At the r2SCAN+rVV10 level, the reaction O-WF5* + N2H4 → O-WF4(NHNH2)* + HF (co-reactant's ligand exchange; following O-H* + WF6 → O-WF5* + HF; the grafted W is bonded to one O of the surface) on OH-terminated α-cristobalite SiO$_{2}$(101), 4.9 single SiOH/nm² (slab model with a 1.63 nm² lateral cell) shows a lower bound on ν‡ (imaginary mode, absolute value) of 566 cm-1.
According to r2SCAN+rVV10, the etch step *Al + *OH + HCl(g) → *Al-Cl + H2O(g) (HCl turning OH into H2O; once the site has reacted with 1 HCl) on bare α-Al$_{2}$O$_{3}$(1$\bar{1}$02) slab (simulation box with 1.22 nm² in-plane area) (remark: the saddle covers only a later part of the step; so low a frequency is only rough) has a lower bound for the imaginary wavenumber at the transition state of 90 cm-1.